With r2SCAN, we obtain for In3Zr2 (P4/m, tetragonal) an absorption of a small sphere in water (400 to 700 nm) of 12 μm²/μm³ and an absorption of a small sphere in water (700 to 1350 nm) of 5.1 μm²/μm³.